According to PBEsol on HSE06 geometries, a Mg-on-B substitution in h-BN (at the measured lattice, charge +1, spin 1, about C3v symmetry, nucleus: B with 3 N at 1.44 to 1.45 Å, 2.78 Å from the atom with the most spin, mean of 3 alike) has an isotropic hyperfine parameter a for ¹¹B of -1.11 MHz, an A_dip(¹¹B) (A∥ = A_iso + 2A_dip) of 0.35 MHz, a ¹¹B nuclear quadrupole coupling eQV_zz/h of 3.45 MHz and a local spin population from Voronoi analysis of 0.002 electrons.